Q: What does HSE give for tetragonal NH4AgMoS4 [I-4]?
A: The calculated minimum direct energy gap is 2.34 eV and the calculated SOC-corrected band gap is 2.01 eV.

Task: estimate the HSE result for orthorhombic Ba2FeScO5 [Cmc2_1].
Answer: calculated minimum direct energy gap 4.31 eV

Q: What does HSE give for orthorhombic CdSiAsP [I2_12_12_1]?
A: The calculated minimum direct energy gap is 1.85 eV and the calculated SOC-corrected band gap is 1.83 eV.

Q: What does r²SCAN+rVV10 give for cubic Cs2HgPo [Fm-3m]?
A: The calculated minimum direct energy gap is 2.14 eV and the calculated SOC-corrected band gap is 1.39 eV.

Task: estimate the HSE result for orthorhombic Na3CaEu2BiSb2 [Amm2].
Answer: calculated minimum direct energy gap 1.14 eV

Q: What does HSE give for monoclinic NaLiRhF5 [C2/c]?
A: The calculated minimum direct energy gap is 3.71 eV and the calculated SOC-corrected band gap is 3.66 eV.

Q: What does HSE give for monoclinic AuRhF5 [C2/c]?
A: The calculated minimum direct energy gap is 2.15 eV.

Task: estimate the HSE result for cubic CsC10 [Im-3].
Answer: calculated minimum direct energy gap 0.89 eV and calculated SOC-corrected band gap 0.88 eV

Task: estimate the GW (G₀W₀@r²SCAN) result for CdGaON [Pca21].
Answer: calculated minimum direct energy gap 1.80 eV, QP weight at the VBM 0.75, QP weight at the CBM 0.80 and calculated SOC-corrected minimum direct gap 1.80 eV

Task: estimate the r²SCAN+U result for monoclinic CsU2(PO4)3 [P2_1/c].
Answer: calculated minimum direct energy gap 1.70 eV and calculated SOC-corrected band gap 1.48 eV

Task: estimate the r²SCAN result for monoclinic Na6W6O19(SeO3)2 [C2].
Answer: calculated minimum direct energy gap 2.62 eV and calculated SOC-corrected band gap 2.49 eV

Task: estimate the HSE result for monoclinic CsTl2U3S8 [Cm].
Answer: calculated minimum direct energy gap 1.56 eV

Task: estimate the HSE result for tetragonal ThPoO [P4/nmm].
Answer: calculated minimum direct energy gap 1.13 eV, calculated SOC-corrected band gap 0.33 eV and calculated SOC-corrected minimum direct gap 0.33 eV

Q: What does HSE give for Li2BaTiS4 [I-42m]?
A: The calculated minimum direct energy gap is 3.19 eV and the calculated SOC-corrected band gap is 3.17 eV.

Task: estimate the HSE result for trigonal MnPtTiO6 [P-31c].
Answer: calculated minimum direct energy gap 2.32 eV and calculated SOC-corrected band gap 2.01 eV

Q: What does HSE give for Na2HgOCl2 [Cmcm]?
A: The calculated minimum direct energy gap is 4.65 eV, the calculated SOC-corrected band gap is 4.46 eV and the calculated SOC-corrected minimum direct gap is 4.61 eV.